Calculated properties

formula & symmetry & system & theory & enthalpy of dissolution per Si atom at saturation [eV] & change in crystal volume on incorporating a single silicon impurity [Å3] \\
\hline
AlZr$_{2}$C MAX phase & P6$_{3}$/mmc & dilute Si impurity & DFT (r2SCAN) & 0.71 & -4.3 \\